Computed values

According to r2SCAN+rVV10, CsLuSe₂ (space group R3̄m) has an ω_max of 202 cm⁻¹, a highest zone-center longitudinal optical phonon frequency of 202 cm⁻¹, a mean vibrational frequency of 109 cm⁻¹, a Debye temp. (from avg. phonon frequency) of 209 K, a widest phononic band gap of 11 cm⁻¹ and a zero-point energy of 20.2 meV atom⁻¹. According to r²SCAN, Ti 2p in TiTaC₂ (space group P4/mmm) (reference: titanium, in space group 194) has a core-level binding energy referenced to the Fermi level of 454.57 eV, a XPS chemical shift of 0.77 eV, an initial-state contribution to the core-level shift of 0.63 eV and a screening contribution to the core-level shift of 0.14 eV. According to r²SCAN, CuScSnS₄ (space group Imma) (remark: without LO-TO splitting) has a highest phonon wavenumber at q = 0 (without LO–TO splitting) of 367 cm⁻¹. According to r²SCAN, MnCrVS₄ (space group Cm) (at 600 K) has a frequency ω at which the normalized cumulative κ_L reaches 50% of 63 cm⁻¹ and a frequency ω at which the normalized cumulative κ_L reaches 90% of 154 cm⁻¹. At the r²SCAN level, ScIn(BO₃)₂ (space group R3̄) shows a formation energy from the elements of -2.78 eV atom⁻¹. At the r²SCAN level, Ta₂V₃Si (space group P6₃/mmc) shows a single-axis rms displacement u_rms (Ta, 0 K) of 0.029 Å, a single-axis rms displacement u_rms (V, 0 K) of 0.040 Å and a single-axis rms displacement u_rms (Si, 0 K) of 0.048 Å. According to r²SCAN, BeGaAlSe₄ (space group I4̄) has an ω_max of 501 cm⁻¹, a highest zone-center longitudinal optical phonon frequency of 499 cm⁻¹, a mean vibrational frequency of 223 cm⁻¹, a Debye temp. (from avg. phonon frequency) of 427 K, a widest phononic band gap of 71 cm⁻¹ and a zero-point energy of 41.4 meV atom⁻¹. At the r2SCAN+SOC level, Ag₂HgGeSe₃S (space group Cm) (remark: The undoped crystal's own electrons and holes change the coefficient by 10 μV/K or more up to 10¹⁹ per cm³ at 600 K and up to 10²⁰ at 900 K, and the second set's often at heavier doping and lower temperature too. Those values, of which some even have their sign reversed, hang on the gap, and on giving electrons and holes the same relaxation time. r2SCAN usually makes a gap too narrow. HSE06 gives these bands a gap of 0.82 eV) shows a σ_3/τ (undoped, 300 K) of 0.0019 ×10¹⁸ per Ω m s, a σ_3/τ (undoped, 600 K) of 0.13 ×10¹⁸ per Ω m s and a σ_3/τ (undoped, 900 K) of 0.70 ×10¹⁸ per Ω m s. At the r²SCAN level, CuZnW2O8 (space group P1) (at 300 K) shows a κ_lat (a axis) of 3.8 W m⁻¹ K⁻¹, a κ_L,b of 6.1 W m⁻¹ K⁻¹ and a lattice thermal conductivity along [001] of 3.0 W m⁻¹ K⁻¹. At the r²SCAN level, alpha-gadolinium sesquisulfide shows an ω_max of 337 cm⁻¹, a mean vibrational frequency of 181 cm⁻¹, a Debye temp. (from avg. phonon frequency) of 347 K, a widest phononic band gap of 0 cm⁻¹, a zero-point energy of 33.6 meV atom⁻¹ and a mass-specific isochoric heat capacity at 298 K of 0.282 J/(g K). At the r2SCAN+SOC level, holes in Bi2Sb2S3 (space group R-3m) (remark: The undoped crystal's own electrons and holes change the coefficient by 10 μV/K or more up to 10¹⁸ per cm³ at 300 K, up to 10²⁰ at 600 K and up to 10²⁰ at 900 K, and the second set's often at heavier doping and lower temperature too. Those values, of which some even have their sign reversed, hang on the gap, and on giving electrons and holes the same relaxation time. r2SCAN usually makes a gap too narrow. HSE06 gives these bands a gap of 0.20 eV) shows a peak thermoelectric power factor per relaxation time at 300 K of 13 ×10¹⁰ W/(m K² s), a peak thermoelectric power factor per relaxation time at 600 K of 28 ×10¹⁰ W/(m K² s) and a peak thermoelectric power factor per relaxation time at 900 K of 28 ×10¹⁰ W/(m K² s). According to r²SCAN, Lu₃AlO₆ (space group R3̄) (at 600 K) has a frequency ω at which the normalized cumulative κ_L reaches 50% of 56 cm⁻¹ and a frequency ω at which the normalized cumulative κ_L reaches 90% of 121 cm⁻¹. At the r²SCAN level, Li₅GaS₄ (space group P2₁/m) shows a first moment of the normalized lithium partial phonon density of states of 294 cm⁻¹, a first moment of the normalized gallium partial phonon density of states of 184 cm⁻¹ and a first moment of the normalized sulfur partial phonon density of states of 223 cm⁻¹. According to r²SCAN, CuMg₁₄AlO₁₆ (space group Pmmm) has a centre of the most intense infrared absorption band of 342 cm⁻¹, a maximum IR mode intensity of 2712 km/mol, a ΣI_IR of 19695 km/mol and a highest longitudinal-optic (LO) polar mode frequency of 775 cm⁻¹. At the r2SCAN+SOC level, mobile electrons in Bi₂MgPtO₆ (space group P2₁/c) shows a 600 K Seebeck coefficient when doped to 1e+18 carriers per cubic centimeter of -665 uV/K, a 600 K Seebeck coefficient when doped to 1e+19 carriers per cubic centimeter of -467 uV/K, a 600 K Seebeck coefficient when doped to 1e+20 carriers per cubic centimeter of -273 uV/K and a 600 K Seebeck coefficient when doped to 1e+21 carriers per cubic centimeter of -106 uV/K. According to r2SCAN+rVV10, Sr₂MnAs₂ (space group Ibam) (at 300 K) has a lattice thermal conductivity along the a axis within a single 100 nm grain of 1.8 W m⁻¹ K⁻¹, a κ_L along b in a single 100 nm grain of 1.6 W m⁻¹ K⁻¹ and a phonon thermal conductivity in the c direction inside one 100 nm grain of 2.8 W m⁻¹ K⁻¹. According to r²SCAN, Hf₃O₃N₂ (space group Cm) (at 600 K) has a frequency ω at which the normalized cumulative κ_L reaches 50% of 55 cm⁻¹ and a frequency ω at which the normalized cumulative κ_L reaches 90% of 156 cm⁻¹. According to r2SCAN+SOC, holes in Ge2TeSe (space group R3m) (remark: The undoped crystal's own electrons and holes change the coefficient by 10 μV/K or more up to 10¹⁸ per cm³ at 300 K, up to 10¹⁹ at 600 K and up to 10²⁰ at 900 K, and the second set's often at heavier doping and lower temperature too. Those values, of which some even have their sign reversed, hang on the gap, and on giving electrons and holes the same relaxation time. r2SCAN usually makes a gap too narrow. HSE06 gives these bands a gap of 0.30 eV) has a 600 K Seebeck coefficient when doped to 1e+18 carriers per cubic centimeter of -77 uV/K, a 600 K Seebeck coefficient when doped to 1e+19 carriers per cubic centimeter of 30 uV/K, a 600 K Seebeck coefficient when doped to 1e+20 carriers per cubic centimeter of 128 uV/K and a 600 K Seebeck coefficient when doped to 1e+21 carriers per cubic centimeter of 45 uV/K. At the r²SCAN level, Sr₂CaTeO₆ (space group R3̄) shows an ω_max of 749 cm⁻¹, a highest zone-center longitudinal optical phonon frequency of 749 cm⁻¹, a mean vibrational frequency of 324 cm⁻¹, a Debye temp. (from avg. phonon frequency) of 622 K, a widest phononic band gap of 124 cm⁻¹ and a zero-point energy of 60.3 meV atom⁻¹. At the r2SCAN+U level, Ni₂PdF₆ (space group P4₂/mnm) (at 300 K) shows a κ_L of 8.9 W m⁻¹ K⁻¹, a lattice thermal conductivity κ_pure of isotopically pure material of 9.1 W m⁻¹ K⁻¹, a lattice thermal conductivity including grain-boundary scattering (100 nm grains) of 6.4 W m⁻¹ K⁻¹, a lattice thermal diffusivity of 3.1 mm²/s, an isochoric volumetric heat capacity of 2.92 MJ/(m³ K) and a heat-capacity-weighted anharmonic phonon linewidth as a percentage of frequency of 1.6. According to r2SCAN+rVV10, BaCuInSe3 (space group Cmcm) has a single-axis rms displacement u_rms (Ba, 0 K) of 0.042 Å, a single-axis rms displacement u_rms (Cu, 0 K) of 0.054 Å, a single-axis rms displacement u_rms (In, 0 K) of 0.043 Å and a single-axis rms displacement u_rms (Se, 0 K) of 0.045 Å. According to r²SCAN, neodymium oxytelluride (space group I4/mmm) has a Nd–O nearest-neighbor distance of 2.34 Å and a Nd–Te nearest-neighbor distance of 3.54 Å. According to r²SCAN, CuAlSeS (space group Cc) (at 600 K) has a κ_lat (a axis) of 2.6 W m⁻¹ K⁻¹, a κ_L,b of 2.4 W m⁻¹ K⁻¹ and a lattice thermal conductivity along [001] of 2.8 W m⁻¹ K⁻¹. At the r²SCAN level, CuIn₃P₂S₂ (space group P4̄m2) (at 600 K) shows a κ_L of 3.3 W m⁻¹ K⁻¹, a lattice thermal conductivity κ_pure of isotopically pure material of 3.3 W m⁻¹ K⁻¹, a lattice thermal conductivity including grain-boundary scattering (100 nm grains) of 2.0 W m⁻¹ K⁻¹, a lattice thermal diffusivity of 1.9 mm²/s, an isochoric volumetric heat capacity of 1.72 MJ/(m³ K) and a heat-capacity-weighted anharmonic phonon linewidth as a percentage of frequency of 4.3.